With PBEsol, we obtain for NbZr2Ru4Ge2Si2 (space group Immm) (remark: without LO-TO splitting) a highest zone-center phonon of 444 cm⁻¹.
With PBEsol, we obtain for rhombohedral Li4Zn3 (space group R-3m) (C2/m before relaxation) (remark: without LO-TO splitting) a highest zone-center phonon of 405 cm⁻¹.
With PBEsol, we obtain for cubic CoPO (space group P213) (remark: without LO-TO splitting) a highest zone-center phonon of 705 cm⁻¹.
Calculations on Nb5Al2C2N (space group R-3m) with PET-OMat-S (machine-learned potential) (remark: without LO-TO splitting) yield a highest zone-center phonon of 624 cm⁻¹.